{"formula": "perovskite LaVO3", "sg": "Pnma", "case": "element: V", "xc": "PBEsol+U+V (U and V by linear response)", "fundamental gap from Hubbard-corrected PBEsol (PBEsol+U+V) [eV]": 3.34, "observed": "optical gap = 1.0 eV (indirect absorption edge, approximate)"}
{"formula": "orthorhombic SrZrO3", "sg": "Cmcm", "xc": "r²SCAN", "remark": "no self-trapped carrier was found", "self-trapping energy E_ST for electrons [eV]": 0.00}
{"formula": "Cs10AsNS8Cl4", "sg": "Imm2", "case": "(110) surface", "xc": "r²SCAN", "remark": "may be polar", "surface energy [J m-2]": 0.04}
{"formula": "monoclinic FeCo4Al", "sg": "C2/m", "xc": "r2SCAN+rVV10", "volume [A^3/atom]": 11.3}
{"formula": "ScRuP", "sg": "Pnma", "xc": "r²SCAN", "magnetization M [μ_B/atom]": 0.00}
{"formula": "hexagonal PrPdZn", "sg": "P-62m", "case": "compare: structure", "xc": "GGA-PBEsol", "remark": "4f levels left out", "V_PBEsol [A^3/atom]": 20.55, "PBEsol formation enthalpy ΔH_f at 0 K [eV atom⁻¹]": -0.642}
{"formula": "tetragonal Ta2NbB2 (310) surface", "sg": "P4/mbm", "xc": "r²SCAN", "WF [eV]": 4.20}
{"formula": "LaAl2Si2", "sg": "P-3m1", "xc": "r2SCAN+rVV10", "shear elastic modulus [GPa]": 44, "elastic modulus [GPa]": 111}
{"formula": "AgIn3As2Se2", "sg": "P-4m2", "xc": "HSE", "heat of formation [eV atom⁻¹]": -0.44}
{"formula": "hexagonal Sr4Nb2O9", "sg": "P63/m", "xc": "HSE", "theoretical band gap E_g [eV]": 5.42}
{"formula": "tetragonal In2AsP", "sg": "P-4m2", "xc": "r²SCAN", "density [g/cm^3]": 5.14, "formation energy with respect to competing phases [meV atom⁻¹]": 6, "cohesive energy E_c [eV atom⁻¹]": 3.14}
{"formula": "hexagonal Gd2NiP2 (10-14) surface", "sg": "P63/mmc", "xc": "RPBE", "remark": "on (10−14), next to Gd and P", "DFT-RPBE N2 dissociation barrier relative to the adsorbed molecule [eV]": 2.14, "DFT-RPBE N2 dissociation barrier starting from the gas-phase molecule [eV]": 1.50, "RPBE transition-state energy for N2 dissociation [eV]": 1.496}
{"formula": "La2Ni9Al", "sg": "Cmmm", "case": "(110) surface", "xc": "r²SCAN", "surface energy [J m-2]": 1.73}
{"formula": "monoclinic SbAsTe3", "sg": "C2/m", "xc": "HSE", "theoretical band gap E_g [eV]": 0.49}
{"formula": "La5Ge6", "sg": "Cmmm", "xc": "r²SCAN", "shear elastic modulus [GPa]": 36, "elastic modulus [GPa]": 93}
{"formula": "tetragonal Mg16PoSe8S7", "sg": "I-42m", "case": "spin-restricted", "xc": "r2SCANh", "volume [A^3/atom]": 25.1}
{"formula": "cubic NaCu7Sb8F48", "sg": "Fm-3m", "xc": "r²SCAN", "density [g/cm^3]": 3.69, "formation energy with respect to competing phases [meV atom⁻¹]": 59, "cohesive energy E_c [eV atom⁻¹]": 3.66}
{"formula": "monoclinic In2HfS3", "sg": "P21/m", "case": "start: r²SCAN", "xc": "G₀W₀@r2SCAN", "lowest direct r2SCAN+G0W0 bandgap [eV]": 1.13, "G₀W₀/r²SCAN gap difference E_g(direct) − E_g(fundamental) [eV]": 0.43}
{"formula": "monoclinic Bi4MgO9 (11-1) surface", "sg": "P2/c", "xc": "r²SCAN", "ionization potential [eV]": 6.54}
{"formula": "Sc2Pt3Si5", "sg": "Cmc21", "xc": "r²SCAN", "heat of formation [eV atom⁻¹]": -0.86}
{"formula": "ZrTe5", "sg": "Cmcm", "case": "elements: metals", "xc": "r²SCAN", "minimum site-exchange energy of two unlike atoms [eV]": 2.55}
{"formula": "AgGaTe2", "sg": "I-42d", "xc": "evGW0", "theoretical band gap E_g [eV]": 1.53, "observed": "band gap = 1.32 eV (chalcopyrite, direct)"}
{"formula": "RbSb2Se4", "sg": "P-1", "xc": "r2SCAN+rVV10", "volume [A^3/atom]": 29.9}
{"formula": "MnAl7W8O32", "sg": "Cm", "xc": "r2SCAN+U", "volume [A^3/atom]": 10.0}